Simulation summary

According to DD-PBE0 on HSE06 geometries, the Ti–Sc complex (Ti_Hf–Sc_Hf) in ordered Hf₀.₅Zr₀.₅O₂ in #7 (polar orthorhombic phase, Hf and Zr in alternate (001) planes, charge 0, spin 1/2, about C1 symmetry, nucleus: Zr with 7 O at 2.03 to 2.26 Å, 3.16 Å from the atom with the most spin) (remark: hardly checked against measurements for such a metal; a lower, rearranged state exists; the isotropic part is numerically unsure by about 3 MHz; the isotropic part lacks core polarization) has an a_iso(⁹¹Zr) of 1.38 MHz.
According to DD-PBE0 on HSE06 geometries, the Sr–Nb complex (Sr_Zr–Nb_Zr) in monoclinic ZrO₂ in #14 (charge 0, spin 1/2, about C1 symmetry, nucleus: Zr with 7 O at 2.03 to 2.25 Å, 3.12 Å from the atom with the most spin) (remark: this charge is never the stable one; the isotropic part is numerically unsure by about 3 MHz; the isotropic part lacks core polarization) has an a_iso(⁹¹Zr) of 4.18 MHz.